Computed values

r²SCAN with HSE06's shift predicts that amorphous In<sub>25.6</sub>Zn<sub>11.2</sub>Sn<sub>4.5</sub>O<sub>58.7</sub> (remark: a learned potential made the glass) has a refractive index at 633 nm of 2.151.

r²SCAN+rVV10 gives a-Hf0.7La0.23Y0.07O0.868N0.655 (remark: a learned potential made the glass) a mass density (ρ) of 8.501 g/cm^3, an E of 122 GPa, a ⟨CN_cation⟩ of 5.87, an avg. bond length of 2.241 Å and a formation energy of -2.83 eV atom⁻¹.